interstitial Sr in amorphous SiO2 (for q = +2, averaged over cells with only the lowest-energy site of each counted) was studied in r2SCAN (remark: this method missed its lab check; a learned potential made the glass), where its separation of the strontium atom from its closest neighbor equals 2.59 Å.